First-principles data

With rVV10, we obtain for the (11-20) Cd₂SSe surface (#156) (t_film = 8.4 Å) (remark: doubtful: it includes the strain energy of another functional's geometry) a γ_surf of 0.44 J/m2.

With HSEsol, we obtain for Sb substituting for Te in WMoSe3Te (P3m1) (1 in 4) (remark: doubtful) a calculated widest DOS gap near the Fermi level EF of 0.801 eV, a total magnetic moment per cell of 0.497 Bohr magnetons and a max. atomic spin moment ms of 0.058 Bohr magnetons.

Calculations on δ-AuSn (P63/mmc) with PBE (remark: doubtful) yield a density of states within about 0.4 eV of the Fermi energy of 0.326 states/eV per atom.

With PBEsol, we obtain for the neutral Th vacancy (V_Th) in Co₁₇Th₂ (#166) (38-atom host supercell, Co-rich regime) an E_form of 4.54 eV.

With PET-OMAD-S (machine-learned potential), we obtain for Ga₃Al₃In₂N₂As₆ (#5) a ΔEf of -0.30 eV atom⁻¹.

Calculations on Ga₃AlLi₄C₄ (#215) with PBEsol yield a ne − no of 0.000.

With PBE, we obtain for an As dopant on a Se site (As_Se) in Cd₃SeTe₂ (#8) (site fraction 1/5) (remark: doubtful) a total magnetic moment per cell of 0.144 Bohr magnetons and a max. atomic spin moment ms of 0.020 Bohr magnetons.

Calculations on SnPbSe₂Te (#160) with r2SCAN+rVV10 yield a density of states within about 0.4 eV of the Fermi energy of 0.391 states/eV per atom.

Calculations on a two-dimensional (2D) nanosheet of CdI2-type SnSe₂ (3L) with RPBE yield an IP of 5.84 eV.

With r2SCAN, we obtain for the (001) IrTiSi₂ surface (#11) (t_film = 18.1 Å) a mean NN distance of 2.421 Å, a geometric slab thickness excluding atomic radii of 17.37 Å and a separation of the closest pair of atoms of 2.365 Å.

Calculations on a neutral In-on-Ga antisite defect (In_Ga) in GaInO₃ (#161) (40-atom supercell) with r2SCAN yield a calculated widest DOS gap near the Fermi level EF of 2.425 eV and a calculated HOMO-LUMO gap of 2.425 eV. In experiments on undoped GaInO3 (β-Ga2O3 type, C2/m), the band gap is 3.3 eV (approximate).

With SevenNet-l3i5 (machine-learned potential), we obtain for SnCa₉Ge₂O₃ (#164) a polycrystalline shear modulus in the Voigt-Reuss-Hill approximation of 34.68 GPa, a Young's modulus E in the Hill approximation of 87.49 GPa, a largest normal-mode wavenumber at the simulation cell's Brillouin-zone center of 318.0 1/cm and an enthalpy of mixing ΔH_mix from the Pm-3m end members Ca₃SnO and Ca₃GeO of 0.583 meV per atom.